Simulation summary

Calculations on the band of the O-H stretch of weakly hydrogen-bonded OH bonded to Si (one mode per cell) at the reacting site before the step O-SiMe3* + ZrCp(NMe2)3 → O-Zr(C5H5)(NMe2)2* + SiMe3(NMe2) (earlier: SiMe3(NMe2) binds at O-H and loses NMe2 as HNMe2) on hydroxylated (101) face of α-cristobalite SiO2 with 4.9 OH nm⁻² present as single silanols (supercell cross-section 1.6 nm²) with rev-vdW-DF2 (remark: not checked against measurements) yield an infrared intensity per cell for polarization perpendicular to the surface of 16 km/mol.